* In₄Cu₄BiSb₃ (P4̄3m): DFT (r2SCAN) ΔE_f 0.04 eV/atom
* Ca2NiPd (Fm-3m): DFT (r2SCAN) (remark: without LO-TO splitting) top zone-centre optical mode 220 cm^-1
* MgPd₂As (Fm3̄m): r2SCAN-L density of electronic states g(E) within roughly 0.2 eV on either side of the Fermi level 0.412 states/eV per atom, average electron speed at the Fermi level 5.530 10⁵ m/s
* Y₂BiSbS₆ (Pm): DD-RSH-CAM+SOC computed minimum direct band gap 1.536 eV
* MgMnNi4Au2N2 (I4/mmm), -1% biaxial strain in the (100) plane: DFT (LDA) (remark: not the ground state) computed band-gap energy 0.00 eV
* Tl₃BiTe₄ (I4/mmm): DFT (r2SCAN) density of electronic states g(E) within roughly 0.2 eV on either side of the Fermi level 0.477 states/eV per atom
* Rb₂Ca₂AsSb (P4mm): DFT (r2SCAN) V/N 38.1 Å^3/atom
* AuAt (F4̄3m): HISS computed band-gap energy 0.00 eV
* L12 ScIr₃: DFT-PBEsol V/N 14.8 Å^3/atom
* SrCuP (P6̄m2): DFT-PBEsol V/N 20.2 Å^3/atom
* ZnInGaTe₃S (P1): hybrid DFT (HSE06) computed band-gap energy 1.76 eV
* IrGe₂ (Pnnm): HISS density of electronic states g(E) within roughly 0.2 eV on either side of the Fermi level 0.267 states/eV per atom
* K₂Na₂Cu₄TeSe₃ (Cm): PET-OMAD-S+D3(BJ) (machine-learned potential) ΔE_f -0.57 eV/atom
* ZrTiNi2Ge4 (P4mm), at 15 GPa: HISS V/N 13.8 Å^3/atom
* TaPtCuAl (F4̄3m): DFT-PBEsol lowest ω_opt(Γ) (< 0 if imaginary) 109.6 cm^-1
* VCo3Al2 (P4/mmm): hybrid DFT (HSE06) (remark: doubtful: the cell isn't fully relaxed) V/N 11.9 Å^3/atom
* InGa₃As₄ (Pmm2), +1% biaxial strain in the (010) plane: DFT (r2SCAN) lowest ω_opt(Γ) (< 0 if imaginary) 59.26 cm^-1
* In₅P₄As (R3m): GFN1-xTB (tight binding) (remark: without LO-TO splitting) top zone-centre optical mode 349 cm^-1
* Na₂H₂SSe (Pm): optB88-vdW ΔE_f -0.79 eV/atom
* AgBiSe (Pnma): PET-MAD-S 1.6 (machine-learned potential) ΔE_f -0.11 eV/atom
* Ti₃RuCN₃ (P4mm): vdW-DF2 V/N 10.5 Å^3/atom
* SrMgAgSn₂ (I4̄m2): SevenNet-l3i5 (machine-learned potential) C44 12.56 GPa, ν_H 0.361, polycrystalline longitudinal elastic wave velocity v_l 3.177 km/s, polycrystalline transverse sound velocity 1.483 km/s, Debye temperature from elastic constants 165.2 K
* SnMoS₃Te (P3m1), at 4 GPa: optB88-vdW (remark: doubtful) density of electronic states g(E) within roughly 0.2 eV on either side of the Fermi level 0.454 states/eV per atom
* Be₂PN₃ (Cmc2₁), -0.75% uniaxial strain along [001]: DFT (r2SCAN) E_strain 0.790 meV per atom, uniaxial stress (tension positive) -4.336 GPa
* KRb₃Li₂Bi₂ (Pm): HISS computed band-gap energy 1.01 eV
* PbFCl-type SrFI: SCAN+rVV10 V/N 26.5 Å^3/atom
* AlPN₂ (P4̄m2), on the lattice of AlBN2: TPSS computed band-gap energy 0.00 eV
* Bi₂S₂Se (R3̄m): PET-OMat-S+D3(BJ) (machine-learned potential) arithmetic mean of the Voigt and Reuss shear moduli 18.91 GPa, Hill-averaged Young's modulus 48.50 GPa, C11 80.37 GPa, C12 28.24 GPa, C13 22.09 GPa, C33 44.37 GPa
* ZrSi₃Ge₄ (R3m): DFT (LDA) (remark: doubtful: it includes the strain energy of another functional's geometry) ΔE_f 0.15 eV/atom
* NaLaSn₂O₆ (R3), on the lattice of NaLaTi2O6: DFT-PBEsol mean nearest-neighbor separation 2.036 Å, average distance from the Sn site to its 6 nearest neighbors 1.987 Å
* Ga₃AsSb₂ (P3m1), at 8 GPa: HISS+SOC computed minimum direct band gap 0.419 eV
* CdHg4Se2Te3 (I-4m2): DFT-PBEsol lowest ω_opt(Γ) (< 0 if imaginary) 17.89 cm^-1